Calculated properties

optB86b-vdW on r2SCAN geometries predicts that titanium-vacancy-assisted migration of titanium-site germanium in Ti₂CN (I4₁/amd) (an ordered alloy) (remark: the same calculation in r2SCAN missed its lab check; diffusion in real samples may be far faster) has a Q with thermal equilibrium vacancies (relative to bulk Ti) of 9.50 eV.
r²SCAN gives Al on Si's site next to Al on Si's site in diamond cubic Si (Fd-3m) (net spin 1 μB at charge -1 and 0 μB at charge -2) (remark: the pair isn't bound at some charges; one charge would lose its carrier to a band; such values missed their lab check) an emission linewidth at 0 K for hole capture by the -2 charge state of 0.16 eV.
RPBE gives NiAl₃ (nickel trialuminide) (Pnma) (cementite-type structure, axes c < a < b, in tension along [001], other stresses relaxed) a true tensile stress σ at ε = 15% of 8.75 GPa and a true tensile stress σ at ε = 17.5% of 8.49 GPa.
ωB97M-V/SMD//B3LYP-D4 predicts that the aqueous cleavage of the Si-Si bond of Si(SiH3)F2-SiH3 (a cluster model of silicon) by HF2⁻ (6 further explicit waters, etchant at 1 mol/L, associative path) (remark: this method missed its lab check; in ωB97M-V/SMD it lies below a neighboring minimum, so is no barrier from that side) has a Gibbs energy ΔG of the 2-fold H-transfer transition state TS4 referenced to the separate reactants at 25 °C of 21.6 kJ/mol.
HSE predicts that Nb on Zr's site next to interstitial O in monoclinic ZrO2 (P21/c) (charge -2, spin 1/2, about C1 symmetry, nucleus: O with 1 Nb at 2.04 Å, 3 Zr at 2.14 to 2.85 Å and 1 O at 2.32 Å, 2.04 Å from the atom with the most spin) has a ¹⁷O principal hyperfine coupling constant (smallest in magnitude) of 4.13 MHz, an intermediate-magnitude principal value of the ¹⁷O hyperfine tensor of 5.94 MHz, a ¹⁷O HFC principal value Aii (greatest in magnitude) of -7.36 MHz and a core spin-polarisation contribution to A_iso(¹⁷O) of 1.23 MHz.
ωB97M-V with measured sublimation enthalpies and rev-vdW-DF2's formation energy of the solid predicts that the reaction 7 Al(CH3CH(CH2)CH3)3(g) + RuF5(g) → RuAl2(s) + 5 Al(CH3CH(CH2)CH3)2F(g) + 11 CH3C(CH2)CH3(g) + 11/2 H2(g) (remark: this method missed its lab check) has an enthalpy change of the reaction at 298 K of -7.39 eV.
r2SCAN with semicore states gives a Zn atom (bonded to 5 O at 2.01 to 2.15 Å) in amorphous multicomponent oxide with In, Ga and Zn cations in a mole ratio of 1:1:4 (defect-free, quenched sample 5) (remark: such values missed their lab check; a learned potential made the glass) a ⁶⁷Zn C_Q of 19.0 MHz.
r2SCAN molecular dynamics gives one impact of a neutral 25 eV H atom on ML WSe₂ (incident along the normal, on a line that passes 0.51 Å from Se at the top and 1.48 Å from W 1.7 Å below the top, slab at 0 K) (remark: the pseudopotentials make the closest collision's repulsion too low; one trajectory, not a mean) a final kinetic energy of the remaining atoms after 80 fs of 0.89 eV, a change in potential energy ΔU at the end of the trajectory, t = 80 fs of 0.72 eV and an energy dissipated by the damping representing the surrounding solid by the end of the 80 fs run of 0.00 eV.
r2SCAN+rVV10 gives SiMe3Cl adsorbed on fluorinated rutile GeO2(110), with 5.6 terminal F and 5.6 bridging F per nm² (coverage 0.93 per nm², intact) a closest nonbonded contact between adsorbate Cl and surface F of 3.09 Å and a maximum change in Si–Cl bond length upon adsorption of 0.011 Å.
r2SCAN molecular dynamics predicts that one impact of a neutral 25 eV H atom on unterminated amorphous InGaZnO₄ (incident along the normal, aimed at a point 0.1 Å from the highest In atom, on a line that passes 1.69 Å from O at the top and 0.10 Å from In 1.2 Å below the top, slab at 0 K) (remark: not checked against measurements; the pseudopotentials make the closest collision's repulsion too high; one trajectory, not a mean; a learned potential made the glass) has an E_kin(reflected H) of 24.13 eV, a kinetic energy of reflected hydrogen normalised to its impact energy (E/E0) of 96.5 %, an angle of emergence of the backscattered H from the normal of 18 degrees and a θ_scat of reflected H (measured from the incident direction) of 162 degrees.
r2SCAN+rVV10 gives SrZrO₃ (perovskite, 8 f.u.) with Gd-for-Sr substitution (×2) and Sr vacancy (×1) (lowest arrangement found, stress-free, space group Pm, pseudocubic axes a ≤ b ≤ c) (remark: this method missed its lab check) an ω_soft (E ∥ a) of 84 cm⁻¹, a polar soft-mode frequency ωSM along b of 230 cm⁻¹, a soft-mode wavenumber along c of 230 cm⁻¹, a soft-mode fraction of the ionic dielectric tensor component ε_ion,aa of 0.20, a soft-mode dielectric strength normalised to the sum over all polar phonons (E ∥ b) of 0.37 and a soft-mode fraction of the ionic dielectric constant along c of 0.13.
rev-vdW-DF2 predicts that an ordered monolayer of the amine C12H27N (R-NH2 → RNH2*, R = dodecyl) on clean Ir(111) (5.24 molecules per nm², 1 per cell) (remark: not checked against measurements; a thicker slab probably binds a little more strongly) has an energy of reaction per attached molecule starting from the unfunctionalised substrate and the gas (negative if downhill) of -1.89 eV and a grafting energy per unit area from the vapour onto the ungrafted surface (negative = favourable) of -9.9 eV/nm².
LAK on r2SCAN geometries gives an O atom (bonded to 3 In at 2.10 to 2.23 Å) in amorphous multicomponent oxide with In, Ga and Zn cations in a mole ratio of 2:1:3 (defect-free, quenched sample 3) (remark: such values missed their lab check; a learned potential made the glass) an oxygen-17 quadrupolar coupling C_Q of 2.10 MHz.
transition-state theory on RPBE gives a single adsorbed copper atom on (111)-oriented nickel strained 1.5% in biaxial tension (remark: not checked against measurements; only a scale, as the barrier is under 3 kT) a Γ_hop per path in the easiest direction at 25 °C of 1.2e+11 s⁻¹, a Γ_hop per path in the easiest direction at 100 °C of 2.1e+11 s⁻¹, a Γ_hop per path in the easiest direction at 250 °C of 3.8e+11 s⁻¹ and a Γ_hop per path in the easiest direction at 400 °C of 5.4e+11 s⁻¹.
r²SCAN predicts that B on N's site in h-BN (P63/mmc) (net spin 0 μB at charge 0 and 1 μB at charge -1) (remark: such values missed their lab check) has an emission bandwidth at 0 K for electron capture by a center of charge 0 of 0.42 eV and an emission linewidth at 0 K for hole capture by the -1 charge state of 0.43 eV.
r²SCAN gives Bi on Si's site in Ti5Si3 (P63/mcm) (remark: not checked against measurements) a Bi impurity formation energy, referenced to bulk Bi and bulk Si of 2.27 eV.
r²SCAN predicts that a Zn atom (bonded to 4 O; 3.40 Å from the defect) at an O vacancy holding one H (charge -1; as H on metal; the missing O was bonded to 2 Ga and 1 Zn; nearest metals Ga at 1.2 Å, Ga at 1.7 Å, Zn at 2.7 Å, Ga at 3.5 Å and Zn at 3.6 Å) in a-Ga-Zn-O (cation ratio Ga:Zn = 1:1) (remark: not checked against measurements; a learned potential made the glass; metals trap two of the electrons; without the cell's charged background, about 0.2 eV higher per unit of positive charge; with the core hole its sign may differ) has a Zn 1s binding energy shift without final-state effects, relative to the Zn average in the defect-free film of -0.08 eV and a ΔEB(Zn 1s, initial state) with respect to the same site in the defect-free cell of 0.28 eV.
LC-ωPBE-D3(BJ)/SMD//B3LYP-D4 predicts that the aqueous oxidation of the Ge-H bond of GeH(SiH₃)₂-H (a SiGe cluster model) by H₂O₂ with NH₃ (3 further explicit waters, etchant at 1 mol/L, its parts already together, one-step oxidation) (remark: this method missed its lab check; B3LYP-D4 and ωB97M-V disagree, so the saddle may be misplaced; ωB97M-V's barriers for Ge and SiGe are far above those from measured etch rates) has a Gibbs free energy barrier at 25 °C (largest rise from the reactants or any preceding minimum) of 173.5 kJ/mol and a log₁₀(k_TST/s⁻¹) per bond (25 °C, [preassociated etchant] = 1 M) of -17.6.
HSE06 on r2SCAN geometries gives AlSb (F-43m) with Se on 3.12% of the Sb sites (5.4×10²⁰ cm⁻³) (periodic array of neutral dopants, at the undoped r2SCAN+rVV10 lattice, no spin-orbit coupling) (remark: not checked against measurements; its carriers are neither clearly free nor bound) a doping-induced valence band edge shift (aligned at the host cores) of -0.056 eV, a Bloch character retained by the valence band edge of 97 % and a VBM weight on Se of 0.8 %.
GGA-PBEsol gives the band of the In-O stretch of OH bonded to In (one mode per cell) at the reacting site after the step In-O-H* + HfCl4 → In-O-HfCl3* + HCl (earlier: InMe3 binds at O-H and loses Me as CH4, then H2O replaces the grafted group's Me with OH, releasing CH4 (twice)) on α-cristobalite SiO2(101) with 4.9 single silanols per nm² (1.6 nm² cell) (remark: not checked against measurements; another conformer than in r2SCAN+rVV10; the product may have lower forms; rough, from few k-points) an integrated IR absorption intensity per cell, summed over both in-plane polarisations of 77 km/mol.
r2SCAN on r2SCAN+rVV10 geometries gives a free-standing (011) film of 16 cation layers cut from polar orthorhombic (Pca21) Hf0.5Zr0.5O2 (polar axis c, Hf and Zr in alternate planes, bare) (remark: not checked against measurements; unsure, as the film's gap is nearly or fully closed in r2SCAN+rVV10; includes the effect of the field from its faces' net charge; it may have no barrier to the lower form; only metastable) a surface excess energy per unit area relative to the parent crystal, averaged over both sides of 2.028 J/m2 and a ΔE_tot w.r.t. the bulk P21/c phase of 351.2 meV per cation.
RPBE//r2SCAN+rVV10 gives the reaction Bi (adatom) + Si (top layer) → Bi (top layer) + Si (adatom) (an adatom's exchange into the top layer) on biaxially strained (−1.5%) clean Si(001)-(2×1) (2.29 nm² cell) (remark: not checked against measurements; a structure isn't fully relaxed; its electronic state is in doubt; may be too high, as neighbouring dimers tilt alike at a saddle) a barrier height of 1.38 eV and a ΔE‡_rev of 1.29 eV.
r²SCAN gives an O atom (bonded to 1 Ga and 3 Zn; to 2 Ga and 2 Zn without the defect; 2.85 Å from the defect) at an O vacancy (charge +2; the missing O was bonded to 3 Zn; nearest metals Zn at 2.1 Å, Zn at 2.7 Å, Zn at 2.7 Å, Ga at 3.2 Å and Zn at 3.3 Å) in a-Ga-Zn-O (cation ratio Ga:Zn = 1:2) (remark: such values missed their lab check; a learned potential made the glass; includes a lasting rearrangement of the glass) an oxygen-17 quadrupolar coupling C_Q of 2.17 MHz and an EFG asymmetry parameter η of 0.86.
HSE06 ΔSCF on r2SCAN geometries predicts that the Be(Al)–C(N) center in wurtzite aluminum nitride (P6₃mc) (charge 0, atom: Be with 3 N at 1.72 Å, part of the defect) (remark: such values missed their lab check, which had only other elements) has a Be 1s core-level binding energy shift relative to substitutional Be on the Al site in charge state -1 of 0.96 eV.
rev-vdW-DF2 predicts that Rh(acac)(CO)2 adsorbed on Rh(211) precovered with 7.3 CO per nm² (1.78 nm² cell, acac: acetylacetonate) has a largest Rh-C bond length inside the adsorbate of 2.06 Å.
r²SCAN predicts that O on As's site next to O on As's site in zinc-blende AlAs (F-43m) (charge +2, C2v symmetry, local vibrational mode: the highest of 10 found about its light atoms, shared by the defect's O and O) (remark: further local modes may be missing) has a fractional contribution of one of the defect's two oxygen atoms to the kinetic energy of the mode of 0.39, a fractional contribution to the mode's kinetic energy from the defect's other oxygen atom of 0.39, a mode kinetic energy fraction on Al at 1.90 Å from the defect's O of 0.09, a highest single-atom kinetic energy fraction of the mode among 4 Al neighbors at 1.94 Å from the defect O atom of 0.02, a mode kinetic energy fraction on Al at 1.94 Å from the defect O atom (2nd highest value among 4 such neighbors) of 0.02 and a fraction of the mode's kinetic energy on an Al atom 1.94 Å from the defect's O (3rd largest fraction among 4 such atoms) of 0.02.
r2SCAN on r2SCAN+rVV10 geometries predicts that a surface Hf atom (bonded to 6 O and H; 0.9 Å below the adsorbate-free surface's top heavy atom; one of 2 alike) beside intact adsorbed trisilylamine on clean m-HfO₂(-111) (coverage 0.76 per nm²) (remark: at best metastable, as a reacted form is lower) has a Bader atomic charge q(Hf) in the electronic ground state of 2.62 e and a Q_Bader of Hf (final state, incl. core-hole charge) of 2.71 e.
G0W0@ωB97X-D3(BJ)//ωB97X-D3(BJ) gives gaseous Si(NHtBu) (name: (tert-butylamido)silicon) (remark: not checked against measurements) an electron binding energy of occupied level 13, numbered downward from the highest with degenerate levels taken together of 16.2 eV, an electron binding energy of occupied level 14, numbered downward from the highest with degenerate levels taken together of 16.9 eV, an electron binding energy of occupied level 15, numbered downward from the highest with degenerate levels taken together of 18.8 eV, an electron binding energy of occupied level 16, numbered downward from the highest with degenerate levels taken together of 22.6 eV, an electron binding energy of occupied level 17, numbered downward from the highest with degenerate levels taken together of 24.5 eV and an electron binding energy of occupied level 18, numbered downward from the highest with degenerate levels taken together of 27.8 eV.
rev-vdW-DF2 predicts that Ca/1H-NbS₂ monolayer with one upper-face S monovacancy (one Ca atom, no substrate) (where it lands from above) has a q_Bader(Ca) of 1.46 e, a Hirshfeld magnetic moment of Ca of 0.00 Bohr magnetons, a net magnetic moment (spin) of 0.0 Bohr magnetons and a closest Ca–S distance of 2.58 Å.
r²SCAN gives a regular Si-Si bond with an added F atom near the SiO₂/relaxed Si₀.₂₅Ge₀.₇₅(001) interface (0.7 Å into the Si0.25Ge0.75 from interface 2) (remark: one site in one model; a metastable level in HSE06; the same calculation in HSE06 missed its lab check) an energy of the +1/0 transition level relative to the valence-band edge of Si₀.₂₅Ge₀.₇₅ of 0.10 eV.
r2SCAN ΔSCF on r2SCAN+rVV10 geometries gives a Ga atom (bonded to 3 C, and to 3 W of the surface) of intact adsorbed GaEt3 on clean W(110) (coverage 0.88 per nm²) (remark: not checked against measurements; at best metastable, as a reacted form is lower) a ΔBE Ga 2p3/2 + φ (ref. Ga bonded to 3 C in gaseous GaEt3, φ of the adsorbate-free surface) of -1.89 eV, an initial-state part of the Ga 2p3/2 shift (relative to Ga bonded to 3 C in gaseous GaEt3, after adding the adsorbate-free surface's work function) of 1.04 eV and a final-state (screening) part of the Ga 2p3/2 shift (relative to Ga bonded to 3 C in gaseous GaEt3, after adding the adsorbate-free surface's work function) of -2.93 eV.
r2SCAN on HSE06 geometries gives the Ag(Zn)–V(O) center in zincite (zinc oxide) (charge 0, spin 1/2, about Cs symmetry, nucleus: Zn with 3 O at 1.93 to 1.94 Å, 2.79 Å from the atom with the most spin) (remark: this charge is never the stable one) a CQ(⁶⁷Zn) of 38.3 MHz and a N↑ − N↓ in the atom's Voronoi cell of 0.110 electrons.